{"formula": "bare NiAl(110) surface", "case": "Cl atom (bonded to Nb) of intact adsorbed NbCl5, coverage 1.08 per nm²", "xc": "r²SCAN+rVV10", "d_Cl-Nb [Å]": 2.34, "vertical distance above the highest heavy atom of the adsorbate-free surface [Å]": 4.6}